Calculated properties

[r²SCAN] ZrTi3Si3Ge (Pm), -4.5% biaxial strain in the (001) plane: mean density of states in a window of roughly ±0.2 eV centred on EF = 0.368 states/eV per atom
[LDA] Mg3Cu3P4 (P-43m), in the unit cell of Mg3Cu3As4: mean density of states in a window of roughly ±0.2 eV centred on EF = 0.540 states/eV per atom